tetragonal Al2TaZn [No. 119] | HSE06 | bulk modulus 134 GPa
rhombohedral Mo2VZr2 [No. 166] | HSE06 | bulk modulus 144 GPa
MgLaCuZn [F-43m] | PBEsol | bulk modulus 63 GPa
Ba3PtAu2As3 [R32] | HSE12 | bulk modulus 62 GPa
monoclinic ordered In0.25Al0.75As [No. 6] | PBEsol | bulk modulus 68 GPa
cubic GaMgRhTi [No. 216] | PET-OMAD-S+D3(BJ) (machine-learned potential) | bulk modulus 145 GPa
SrCuSn2Si [I4mm] | PET-OMat-S (machine-learned potential) | bulk modulus 56 GPa
Ti2RhNi [P4/mmm] | r²SCAN | bulk modulus 190 GPa
Ti3LiAl2 [Cmmm] | PBEsol | bulk modulus 97 GPa
LaScF6 [Fm-3m] | PBEsol | bulk modulus 77 GPa
triclinic AsBr3Cl3MgRb [No. 1] | PBEsol | bulk modulus 16 GPa
trigonal As2MgO6 [No. 162] | PBEsol | bulk modulus 144 GPa
tetragonal Au2Cl3Na [No. 139] | PBEsol | bulk modulus 24 GPa
HfTi2N [Cmmm] | PBEsol | bulk modulus 157 GPa
cubic N8Si5Zr [No. 216] | PBEsol | bulk modulus 270 GPa
cubic AgCu4La [No. 216] | HSE06 | bulk modulus 88 GPa
tetragonal CdGeS4Tl2 [No. 121] | PBEsol | bulk modulus 33 GPa
rhombohedral As7BGa5In [No. 160] | PBEsol | bulk modulus 71 GPa
cubic AgPd2Sn [No. 225] | PBEsol | bulk modulus 156 GPa
orthorhombic Br3ClPdTl2 [No. 38] | MACE-MPA-0 (machine-learned potential) | bulk modulus 11 GPa
trigonal AlGaNP [No. 156] | PBEsol | bulk modulus 110 GPa
monoclinic InRb2Te2Tl [No. 6] | PBEsol | bulk modulus 15 GPa
tetragonal HfInN2 [No. 123] | PET-OMAD-S (machine-learned potential) | bulk modulus 207 GPa
orthorhombic HfMoSi [No. 69] | PBEsol | bulk modulus 191 GPa